DFT-r2SCAN run on Tl2Ir2O7 pyrochlore, (111) surface plane finished: surface energy σ = 1.22 J m-2
DFT-r2SCAN run on ScFe4P2 (space group No. 136), (110) surface plane finished: surface energy σ = 1.76 J m-2
r2SCAN+rVV10 run on Ca2TeSe (space group P63/mmc), (10-10) surface finished: surface energy σ = 0.68 J m-2
r2SCAN+rVV10 run on arsenopyrite-type RhSb2, (100) surface plane finished: surface energy σ = 1.15 J m-2
DFT-r2SCAN run on Li2Cu2HgZnSnSiS8 (space group No. 3), (120) surface plane finished: surface energy σ = 0.51 J m-2
r2SCAN+rVV10 run on Na3As (space group No. 225), (111) surface plane finished: surface energy σ = 0.42 J m-2
DFT-r2SCAN run on KCu3O4 (space group No. 123), (001) surface plane (remark: may be polar) finished: surface energy σ = 0.45 J m-2
DFT-PBEsol run on Si2ON2 (space group Cmc21), (010) surface finished: surface energy σ = 2.17 J m-2
DFT-r2SCAN run on PrAl3C3 (space group No. 187), (10-10) surface plane (remark: may be polar) finished: surface energy σ = 1.76 J m-2
DFT-r2SCAN run on Cs2MgHg2Te4 (space group Ibam), (010) surface finished: surface energy σ = 0.12 J m-2
r2SCAN+rVV10 run on ThZrBi (space group No. 139), (116) surface plane finished: surface energy σ = 1.40 J m-2
DFT-r2SCAN run on W24AsN47 (space group No. 1), (01-1) surface plane finished: surface energy σ = 1.42 J m-2